First-principles data

| Crystal | System | Theory | Remark | ΔE$_B$(O 1s) with respect to the pristine-film O average [eV] |
|---|---|---|---|---|
| InGaZnO$_4$ in the amorphous state | O atom (of a hydroxyl; neighbours Ga at 1.87 Å (which has 4 O), Zn at 2.09 Å (4 O), Zn at 2.09 Å (4 O); H at 1.000 Å; 1.0 Å from the defect) at interstitial H (charge +1; as a hydroxyl; nearest metals Ga at 2.5 Å, Zn at 2.5 Å, Zn at 2.5 Å, Zn at 2.6 Å and Ga at 3.0 Å) | HSE06 ΔSCF on r2SCAN geometries | a learned potential made the glass; without the cell's charged background, about 0.2 eV higher per unit of positive charge | 2.14 |